Zr8Mo4CN3 (No. 164) (at 16 GPa) was studied in WC, where its DOS within ~0.4 eV of E_F equals 0.848 states/eV per atom.
Within PBEsol, WSMoO9 (P2/m) (remark: doubtful) is found to have a DOS within ~0.4 eV of E_F of 0.152 states/eV per atom.
Within PBE, Hf2Ti2AlN3 (No. 164) (at 16 GPa) is found to have a DOS within ~0.4 eV of E_F of 0.263 states/eV per atom.
HfTaC2 (No. 10) (+1.2% uniaxial strain along [100]) was studied in PBE, where its DOS within ~0.4 eV of E_F equals 0.260 states/eV per atom, its energy difference ΔE with respect to the unstrained lattice equals 2.371 meV atom⁻¹ and its stress along the uniaxial loading direction (positive for tension) equals 5.602 GPa.
FePO4-II (+2% biaxial strain in the (001) plane, other dimensions held) was studied in PBE (remark: doubtful: the average over energy may be far from the value at the Fermi level itself, and can even change the other way), where its DOS within ~0.4 eV of E_F equals 0.214 states/eV per atom and its spin polarization near the Fermi level equals -14.56 %.
Co3NiSi8 (No. 47) (+3% biaxial strain in the (001) plane) was studied in r2SCAN (remark: doubtful: the average over energy may be far from the value at the Fermi level itself, and can even change the other way), where its DOS within ~0.4 eV of E_F equals 0.262 states/eV per atom.
Al3B5P8 (No. 156) was studied in PBE+D3(BJ), where its DOS within ~0.4 eV of E_F equals 0.288 states/eV per atom.
Ti3Mo5N8 (Pmm2) (+3% uniaxial strain along [001]) was studied in PBEsol, where its DOS within ~0.4 eV of E_F equals 0.341 states/eV per atom.